Calculated properties

Q: What does r2SCAN on r2SCAN+rVV10 geometries give for a surface Hf atom (bonded to 6 O, and to O of the adsorbate; 1.9 Å below the adsorbate-free surface's top heavy atom) beside intact adsorbed HCOOH on hydroxylated monoclinic HfO2(-111), with 2.3 terminal OH, 2.3 bridging OH and 2.3 H2O per nm² (coverage 0.76 per nm²) (remark: at best metastable, as a reacted form is lower)?
A: The Bader charge on Hf in the ground state is 2.69 e and the Hf Bader charge (core-hole state, incl. hole charge) is 2.84 e.